{"formula": "Si5Ge4Sn", "sg": "Cm", "case": "neutral Sn-on-Ge antisite (next to 2 Ge, 1 Si and 1 Sn), 30-atom cell", "xc": "r2SCAN+rVV10", "calculated maximum gap around the Fermi energy [eV]": 0.401, "calculated electronic gap between occupied and empty levels [eV]": 0.401}
{"formula": "B5N3P2", "sg": "No. 160", "xc": "hybrid DFT (HSE06)", "calculated maximum gap around the Fermi energy [eV]": 0.819, "calculated electronic gap between occupied and empty levels [eV]": 0.819}
{"formula": "Ba2LaRuO6", "sg": "P-1", "case": "Co substituting for Ru, 1 in 4", "xc": "hybrid DFT (HSE06)", "remark": "not the ground state; doubtful", "calculated maximum gap around the Fermi energy [eV]": 1.571}
{"formula": "AsP3Sn2Zn2", "sg": "No. 5", "case": "silicon on the phosphorus site (Si(P)) (site 2 of 2), doped with 16.7% silicon", "xc": "DFT (r2SCAN)", "calculated maximum gap around the Fermi energy [eV]": 0.496, "calculated electronic gap between occupied and empty levels [eV]": 0.000}
{"formula": "Ba3ClInSe4", "sg": "No. 140", "case": "tin on the indium site (Sn(In)), on 1 of 4 sublattice sites", "xc": "DSH", "calculated maximum gap around the Fermi energy [eV]": 1.822, "calculated electronic gap between occupied and empty levels [eV]": 1.271, "cell spin magnetic moment [μ_B]": 1, "maximum local spin moment [μ_B]": 0.218}
{"formula": "CrCs2I6Li", "sg": "No. 164", "case": "neutral iodine self-interstitial (I(i)), supercell of 30 atoms", "xc": "DFT (r2SCAN)", "calculated maximum gap around the Fermi energy [eV]": 1.099, "calculated electronic gap between occupied and empty levels [eV]": 0.499}
{"formula": "LiYMo3O8", "sg": "P3m1", "xc": "hybrid DFT (HSE06)", "calculated maximum gap around the Fermi energy [eV]": 2.532, "calculated electronic gap between occupied and empty levels [eV]": 2.532}
{"formula": "WMoS2Te2", "case": "neutral S vacancy (next to 2 Mo and 1 W) in a sheet, 36-atom cell", "xc": "HSE12s", "calculated maximum gap around the Fermi energy [eV]": 1.005, "calculated electronic gap between occupied and empty levels [eV]": 1.005}
{"formula": "ordered CdS0.25Se0.75", "sg": "No. 25", "case": "phosphorus on the sulfur site (P(S)), on 1 of 4 sublattice sites", "xc": "vdW-DF2", "calculated maximum gap around the Fermi energy [eV]": 0.328, "calculated electronic gap between occupied and empty levels [eV]": 0.000}
{"formula": "AuGaS2", "sg": "No. 166", "xc": "HSEsol", "calculated maximum gap around the Fermi energy [eV]": 1.363, "calculated electronic gap between occupied and empty levels [eV]": 1.363}
{"formula": "Ga3InSe3Te", "sg": "No. 156", "xc": "BEEF-vdW", "calculated maximum gap around the Fermi energy [eV]": 0.502, "calculated electronic gap between occupied and empty levels [eV]": 0.502}
{"formula": "perovskite O3ScY", "case": "lanthanum on the scandium site (La(Sc)), doped with 25% lanthanum", "xc": "DD-RSH-CAM", "calculated maximum gap around the Fermi energy [eV]": 7.239, "calculated electronic gap between occupied and empty levels [eV]": 7.239, "experiment": "O3ScY (amorphous): band gap = 6.0 eV (film)"}